DFT results

Crystal, Space group, Functional, Surface energy [J/m²]
(111)-oriented ZnAlCrO4 surface, #91, r²SCAN, 2.09